compound  space group  system  method  remark  isotropic hyperfine coupling constant of ¹⁷⁷Hf [MHz]  ¹⁷⁷Hf anisotropic hyperfine parameter b (A∥ = a + 2b) [MHz]
baddeleyite-type hafnium dioxide  -  complex of a Zr substitutional on Hf and a Ca substitutional on Hf, charge -1, spin 1/2, about C1 symmetry, nucleus: Hf with 7 O at 2.03 to 2.34 Å, 2.04 Å from the atom with the most spin  r²SCAN on HSE06 geometries  this charge is never the stable one; the isotropic part lacks core polarization  -23.1  -0.98
quartz (silicon dioxide)  No. 154  complex of a Sn substitutional on Si and a Hf substitutional on Si, charge +1, spin 1/2, about C1 symmetry, nucleus: Hf with 6 O at 1.89 to 2.76 Å, part of the defect, 2.28 Å from the atom with the most spin  DD-PBE0 on HSE06 geometries  the isotropic part lacks core polarization  -20.4  -0.42
hafnium zirconate  No. 7  complex of a F substitutional on O and an Al substitutional on Zr, polar orthorhombic phase, Hf and Zr in alternate (001) planes, charge -1, spin 1/2, on the O site with 1 Hf and 2 Zr at a mean 2.11 Å, about C1 symmetry, nucleus: Hf with 7 O at 2.05 to 2.28 Å, 3.29 Å from the atom with the most spin  DD-PBE0 on HSE06 geometries  hardly checked against measurements for such a metal; the isotropic part lacks core polarization  -9.34  3.88
hafnium orthosilicate  No. 141  complex of a Si antisite on the Hf site and a N substitutional on O, charge -2, spin 1/2, about C1 symmetry, nucleus: Hf with 7 O at 2.12 to 2.29 Å and 1 N at 2.15 Å, 3.05 Å from the atom with the most spin  r²SCAN on HSE06 geometries  the isotropic part lacks core polarization  7.69  -0.24
β-trisilicon tetranitride  -  complex of a Hf substitutional on Si and a C substitutional on Si, charge -1, spin 1/2, about Cs symmetry, nucleus: Hf with 5 N at 2.01 to 2.30 Å, part of the defect, 2.97 Å from the atom with the most spin  r²SCAN on HSE06 geometries  the isotropic part lacks core polarization  49.7  -0.71